Cu3Au-type Au₃Pd / DFT (PBEsol) / DOS within ~0.2 eV of EF: 0.362 states/eV per atom / mean Fermi velocity ⟨vF⟩: 8.821 10⁵ m/s / VRH shear modulus G: 31.57 GPa / modulus of elasticity (Hill average): 89.49 GPa / elastic stiffness coefficient c11: 204.4 GPa / elastic stiffness coefficient c12: 168.5 GPa
NaSb (space group P4/mmm) / DFT (PBE) / DOS within ~0.2 eV of EF: 0.329 states/eV per atom / mean Fermi velocity ⟨vF⟩: 11.29 10⁵ m/s
A15 GaMo₃ / WC / DOS within ~0.2 eV of EF: 0.461 states/eV per atom
CoIn (space group Pm-3m, cubic) / PW91 / DOS within ~0.2 eV of EF: 0.629 states/eV per atom / mean Fermi velocity ⟨vF⟩: 4.226 10⁵ m/s / spin polarization around the Fermi energy: 28.31 % / highest spin magnetic moment among all atomic sites: 0.473 Bohr magnetons
CuCd (space group Pm-3m), +1% biaxial strain in the (001) plane / LAK / DOS within ~0.2 eV of EF: 0.262 states/eV per atom / mean Fermi velocity ⟨vF⟩: 14.37 10⁵ m/s / avg. in-plane stress (+ = tension): 1.090 GPa
ZnHgSeTe (space group Amm2, orthorhombic) / DFT (PBEsol) / DOS within ~0.2 eV of EF: 0.216 states/eV per atom / mean Fermi velocity ⟨vF⟩: 8.040 10⁵ m/s
CoPt₆Si (space group P4/mmm, tetragonal), at 1.5 GPa / DFT (PBE) / DOS within ~0.2 eV of EF: 1.019 states/eV per atom / spin polarization around the Fermi energy: -34.87 % / highest spin magnetic moment among all atomic sites: 2.175 Bohr magnetons
MoAsI (space group R3m, rhombohedral), uniaxial strain ε = -1% along [1-100] / DFT-LDA / DOS within ~0.2 eV of EF: 0.243 states/eV per atom / mean Fermi velocity ⟨vF⟩: 3.551 10⁵ m/s / ΔE vs. the undeformed cell: 0.858 meV atom⁻¹ / axial stress under uniaxial loading (tensile positive): -1.457 GPa
Cd₂PF (space group R-3m, rhombohedral) / DFT-LDA / DOS within ~0.2 eV of EF: 0.207 states/eV per atom / mean Fermi velocity ⟨vF⟩: 4.793 10⁵ m/s
rock-salt YSe (space group Fm-3m), +2.4% biaxial strain in the (001) plane / r²SCAN+SOC / DOS within ~0.2 eV of EF: 0.511 states/eV per atom / mean Fermi velocity ⟨vF⟩: 8.130 10⁵ m/s / ΔE vs. the undeformed cell: 16.82 meV atom⁻¹ / avg. in-plane stress (+ = tension): 4.533 GPa
CoAg₂GeO₄ (space group P-3m1, trigonal) / PBE+D2 / DOS within ~0.2 eV of EF: 0.317 states/eV per atom
NiPdPtFe (space group Cmmm, orthorhombic) / DFT (PBE) / DOS within ~0.2 eV of EF: 1.039 states/eV per atom / spin polarization around the Fermi energy: -52.40 % / highest spin magnetic moment among all atomic sites: 3.036 Bohr magnetons
W₃GeSi₅ (space group Cm, monoclinic) / revTPSS / DOS within ~0.2 eV of EF: 0.094 states/eV per atom
SnCd₂S₂Se (space group P3m1, trigonal) / DFT (PBE) / DOS within ~0.2 eV of EF: 0.118 states/eV per atom / VRH shear modulus G: 10.36 GPa / modulus of elasticity (Hill average): 27.80 GPa / elastic stiffness coefficient c11: 67.28 GPa / elastic stiffness coefficient c12: 49.29 GPa / elastic stiffness coefficient c13: 12.14 GPa
BAlSb₂ (space group R3m, rhombohedral) / DFT (PBEsol) / DOS within ~0.2 eV of EF: 0.072 states/eV per atom
TaAl (space group P3m1, trigonal) / DFT (PBEsol) / DOS within ~0.2 eV of EF: 0.726 states/eV per atom
delta-SnAu, at 4 GPa / DFT-LDA / DOS within ~0.2 eV of EF: 0.307 states/eV per atom / mean Fermi velocity ⟨vF⟩: 11.37 10⁵ m/s
ReSTe (space group P-6m2) / r²SCAN+D3(BJ) / DOS within ~0.2 eV of EF: 0.808 states/eV per atom
RuZrSr₂O₆ (space group C2/m, monoclinic) / DFT (PBEsol) / DOS within ~0.2 eV of EF: 0.258 states/eV per atom / spin polarization around the Fermi energy: -94.78 % / highest spin magnetic moment among all atomic sites: 1.063 Bohr magnetons
Zr2Ti3N5 (space group R-3m), -1% biaxial strain in the (0001) plane / PW91 / DOS within ~0.2 eV of EF: 0.409 states/eV per atom
C15 ZrFe2 (space group Fd-3m) / DFT (PBE) / DOS within ~0.2 eV of EF: 0.857 states/eV per atom / spin polarization around the Fermi energy: -15.52 % / highest spin magnetic moment among all atomic sites: 1.733 Bohr magnetons [observed: ordered moment 1.56 μB (MgCu2 type, for Fe)]
ZnO (space group P4/nmm) / r²SCAN+rVV10 (remark: doubtful) / DOS within ~0.2 eV of EF: 0.022 states/eV per atom
V₂Ti₃CN₄ (space group R3m, rhombohedral), at 12 GPa / r2SCAN meta-GGA / DOS within ~0.2 eV of EF: 0.451 states/eV per atom
NiPtGe₂ (space group Pmc2₁, orthorhombic), -1.6% (001) biaxial strain / DFT (PBE) / DOS within ~0.2 eV of EF: 0.285 states/eV per atom / ΔE vs. the undeformed cell: 4.223 meV atom⁻¹ / avg. in-plane stress (+ = tension): -2.635 GPa